AlAgO2 (space group Pna2_1, orthorhombic), under uniaxial strain of +1.5% in the [010] direction, other dimensions fixed
functional: DFT (r2SCAN)
average nearest-neighbor distance: 1.916 Å
shortest Al–X distance (X in the first shell): 1.761 Å
distance from aluminum to the furthest atom in its first coordination sphere: 1.769 Å

CrSn2Te2F2 (space group P-4m2, tetragonal), ε_biax = +3% in the (001) plane
functional: hybrid DFT (HSE06)
remark: not the ground state
largest local magnetic moment (spin contribution): 3.863 μ_B